DFT results

| Formula | System | Theory | Remark | Result |
|---|---|---|---|---|
| an O vacancy in amorphous In-Ga oxide (In:Ga = 1:2) | 180-atom sample no. 2, Fermi level at the conduction band minimum, against ½O2 | r²SCAN | a learned potential made the glass; not checked against measurements | formation energy of the energetically most favourable site, charge 0 2.76 eV |
| interstitial hydrogen in amorphous indium zinc oxide (In:Zn = 2:1) | N = 168 atoms, sample 3, E_F − E_CBM = 0, with respect to ½H2 | r²SCAN | a learned potential made the glass; not checked against measurements | formation energy of the energetically most favourable site, charge +1 -1.97 eV; minimum E_form over sites (q = -1, non-hydride structures omitted at q = -1) 0.96 eV; most-stable-site formation energy (charge -1, OH plus two adjacent trapped electrons) -0.01 eV |